Calculations on Na2TeO3 (space group Pma2) (+1.5% uniaxial strain along [100], other dimensions held) with RPBE yield a directionally averaged hole effective mass (harmonic mean) of 1.905 m_e. Calculations on Ga<sub>4</sub>PAs<sub>3</sub> (space group R3m, rhombohedral) (-4.5% axial strain along [0001] at fixed cross-section) with GGA-PBE yield a directionally averaged hole effective mass (harmonic mean) of 0.139 m_e, an energy relative to the unstrained structure of 21.74 meV atom⁻¹ and a uniaxial tensile stress (negative in compression) of -6.758 GPa.